Simulation summary

## CsMgP (space group #129)
r²SCAN results
Voigt–Reuss–Hill shear modulus: 18.37 GPa
Hill-averaged Young's modulus: 43.26 GPa
elastic stiffness constant C11: 68.13 GPa
elastic stiffness constant C12: 8.29 GPa
elastic stiffness constant C13: 13.19 GPa

## Ta₂RuCo₃Ni₂ (space group #65)
PBEsol results
average volume per atom: 12.2 Å3/atom

## NaCuZrO3 (space group Cmcm)
r²SCAN results
electron effective mass m*: 1.00 m0

## Ti2WMoS8 (space group Imm2)
r2SCAN+D3(BJ) results
average volume per atom: 18.5 Å3/atom

## GeSnC (space group #109)
PBEsol results
remark: doubtful: it relaxed to a cell whose proportions differ from the given one's by over 8%
electronic density of states near the Fermi level (within about 0.2 eV): 0.285 states/eV per atom

## AgPt₃Cu₂Al₃ (space group #25)
HSE06 results
electronic density of states near the Fermi level (within about 0.2 eV): 0.295 states/eV per atom

## MoIrCu2Al2 (space group Fmm2)
PBEsol results
ΔH_f: -0.13 eV/atom

## Y3ScO6 (space group R3), +0.8% uniaxial strain along [0001]
PET-OMAD-S (machine-learned potential) results
E_strained − E_unstrained: 0.381 meV/atom
uniaxial stress σ (positive in tension): 1.224 GPa